First-principles data

two-HF cleavage of the Si–C bond of SiF3–CH2SiH3 in aqueous solution, a cluster model of either SiC or SiCO, associative route in 1 M pre-associated etchant with 3 extra explicit solvent waters
functional: PBE0-D3(BJ)/SMD//B3LYP-D4
remark: this method missed its lab check; the change with temperature is unreliable
lg(k/s⁻¹) per bond from Eyring theory at 80 °C and c(preassociated etchant) = 1 mol/L: -9.6

oxidative attack of H2O2 on the Si–Si bond of the SiGe model cluster SiF3-Si(GeH3)3 in aqueous solution, with 3 extra water molecules treated explicitly, 1 mol L⁻¹ etchant, oxidation via a multistep mechanism
functional: PBE0-D3(BJ)/SMD//B3LYP-D4
remark: this method missed its lab check; the change with temperature is unreliable
per-bond log10 TST rate (rate in s⁻¹) for 1 M etchant at T = 80 °C: 3.7